TaOSe (space group Cmmm) was studied in DFT (PBE), where its volume per atom equals 16.8 Å3/atom.